PbNbO3 (space group Pm-3m), using the BaNbO3 cell parameters
functional: PET-OMAD-S (machine-learned potential)
polycrystalline longitudinal sound velocity: 5.396 km s⁻¹
vt (polycrystal): 2.579 km s⁻¹
Debye temperature from elastic constants: 362.0 K